First-principles data

| Formula | Case | Theory | Remark | Energy relative to AcBbA BaAcB stacking [meV per unit cell] | Interlayer spacing between the facing atomic planes [Å] |
|---|---|---|---|---|---|
| bilayer of α-In2Se3-type Ga2Te3 (fourfold side down) on α-In2Se3-type Ga2Te3 (fourfold side up) in AcBbA CbBaC stacking | anion positions in capital letters, lowest atomic plane first | rev-vdW-DF2 | not checked against measurements; rough, as the gap is nearly or fully closed; a layer's own planes slip at some shifts, so it may keep its form only by symmetry; sensitive to the choice of valence shells | -9.77 | 3.325 |